CCSD(T)//ωB97X-D3(BJ) run on the gas-phase dissociative ionization e⁻ + TiH2Cl → TiHCl + H⁺ + 2 e⁻ (remark: not checked against measurements) finished: Eth (thermochemical, 0 K) = 16.22 eV
r2SCAN+rVV10//rev-vdW-DF2 run on elementary step SiCl3I* → SiCl3* + I* on Si-terminated MoSi2(10-11) (hexagonal phase) (remark: not checked against measurements; the surface itself rearranges) finished: ΔE_rxn (species adsorbed separately) = -1.16 eV
r2SCAN on HSE06 geometries run on α-quartz SiO2 (P3221), S on O's site, charge +1, spin 1/2, about C1 symmetry, nucleus: O with 2 Si at 1.62 Å, 3.31 Å from the atom with the most spin finished: ¹⁷O nuclear quadrupole coupling e²Qq/h = -5.00 MHz, spin-up minus spin-down electron count in the atom's Voronoi cell = 0.017 electrons
harmonic transition-state theory on optB88-vdW//rev-vdW-DF2 run on elementary step HCO* + * → CH* + O* on Mo3Si(110) with Si termination (remark: the same calculation in rev-vdW-DF2 missed its lab check on barriers) finished: base-10 logarithm of the forward reaction rate constant in s⁻¹ at 200 °C = 9.0, base-10 logarithm of the forward reaction rate constant in s⁻¹ at 300 °C = 9.7, base-10 logarithm of the forward reaction rate constant in s⁻¹ at 400 °C = 10.2, log10(k_rev/s⁻¹) at 300 °C, per site at unit coverages = 1.6